Q: What does r2SCAN ΔSCF on r2SCAN+rVV10 geometries give for a surface Al atom (bonded to 3 O, and to O of the adsorbate; 0.3 Å above the adsorbate-free surface's top heavy atom) beside intact adsorbed MeOH on bare α-Al2O3(0001) (coverage 0.73 per nm²)?
A: The core-level Al 2p3/2 binding-energy shift (relative to the substrate's own line) is -0.06 eV, the initial-state part of the Al 2p3/2 shift (relative to the substrate's own line) is -0.53 eV and the final-state (screening) part of the Al 2p3/2 shift (relative to the substrate's own line) is 0.47 eV.

Q: What does ωB97X-D3(BJ) give for gaseous GaH2(OEt)⁻ (doublet, anion of: ethoxodihydridogallium)?
A: The Hirshfeld charge on the Ga atom is -0.09 e, the Hirshfeld charge on each lone H on the central Ga is -0.21 e, the Hirshfeld charge on the ethoxo ligand is -0.49 e, the Hirshfeld spin population on the Ga atom is 0.78, the lowest Hirshfeld spin population on one lone H on the central Ga is 0.06 and the highest Hirshfeld spin population on one lone H on the central Ga is 0.07.

Q: What does rev-vdW-DF2//r2SCAN+rVV10 give for the reaction Ga* + 3 F* + H2O(g) → Ga vacancy + GaF2(OH)(g) + HF(g) at a top Ga atom (originally bonded to 3 F and 2 O) on β-Ga2O3(010) slab with a fluorinated surface holding 11.6 F per nm² (1.37 nm² surface cell) (remark: r2SCAN+rVV10 missed its lab check on which materials etch; the surface is metastable, as it has a lower form)?
A: The overall reaction energy per atom removed is 4.13 eV.

Task: estimate the r2SCAN+rVV10 result for a Zr atom (bonded to 4 Cl, and to 2 O of the surface) of intact adsorbed ZrCl4 on amorphous InGaZnO4 with 6.9 OH groups/nm² (adsorption density 0.86 nm⁻²) (remark: one small patch, and a learned potential made the glass; the surface is metastable, as it has a lower form; a bond of the surface opens).
Answer: shortest bond length Zr-Cl 2.41 Å, longest bond length Zr-Cl 2.59 Å, shortest bond length Zr-O (to the surface) 2.00 Å, longest bond length Zr-O (to the surface) 2.22 Å and height above the adsorbate-free surface's top heavy atom 0.1 Å